4H-carborundum, silicon vacancy defect complexed with silicon-site vanadium, 4H polytype, charge -2, spin 1/2, on the hexagonal site of Si and the quasi-cubic site of Si, about C1 symmetry, nucleus: C with 4 Si at 1.88 to 1.91 Å, 2.93 Å from the atom with the most spin by HSE06 (remark: the ground state is unsure) -> principal ¹³C hyperfine value (smallest in size) 7.75 MHz, principal ¹³C hyperfine value (middle in size) 7.86 MHz, principal ¹³C hyperfine value (largest in size) 24.9 MHz, core-polarization part of the isotropic ¹³C hyperfine coupling -6.06 MHz
cubic diamond (carbon), zirconium at a substitutional site (ZrC), charge +1, spin 1/2, about Cs symmetry, nucleus: C with 4 C at 1.51 to 1.55 Å, 2.25 Å from the atom with the most spin, mean of 2 alike by HSE06 -> principal ¹³C hyperfine value (smallest in size) 7.43 MHz, principal ¹³C hyperfine value (middle in size) 7.81 MHz, principal ¹³C hyperfine value (largest in size) 13.9 MHz, core-polarization part of the isotropic ¹³C hyperfine coupling -1.79 MHz